Simulation summary

With PET-MAD-S 1.6 (machine-learned potential), we obtain for monoclinic Au5Sc in C2/m a bulk modulus of 112 GPa. With r2SCAN, we obtain for S_C (next to 2 Hf, 3 Ta and 1 V) in monoclinic C4HfTa4V in P2/m (sublattice concentration 1/16) a lattice constant a of 5.436 Å, a lattice constant b of 3.152 Å, a lattice constant c of 7.700 Å, a mean distance from the doped site to its 6 nearest neighbours of 2.375 Å and a change in volume per atom of 1.816 %. With r2SCAN, we obtain for a neutral As-on-Se antisite in La4BiAs2Se in P2/m (32-atom cell, from the pure elements) a formation energy of 1.00 eV. Calculations on Cs_Ba in orthorhombic Ba2O5Sc2 in Pbam (sublattice concentration 1/8) with PET-OMat-S (machine-learned potential) yield a substitution energy of 4.16 eV.